First-principles data

| crystal | space group | functional | average volume per atom [Å^3/atom] |
|---|---|---|---|
| strontium nickel oxide SrNiO3 | P63/mmc | r2SCAN+U | 11.3 |
| Ni3TeO6-type Mn2ScSbO6 | - | r2SCAN+U | 11.6 |
| iron cobalt arsenide FeCoAs | F-43m | r²SCAN | 13.8 |
| CsScC6Te2 | P21/m | r2SCAN+rVV10 | 23.3 |